wurtzite CoO(0001) with 5.7 bridging OH per nm² (a model of cobalt's native oxide), carrying the product of Mo(CO)6 → Mo(CO)5* + CO, H2 adsorbed, supercell area of 1.40 nm²
functional: r2SCAN+rVV10
shortest distance from the molecule's H to the surface's Co: 2.86 Å
net QTAIM (Bader) charge of the adsorbed species: -0.01 e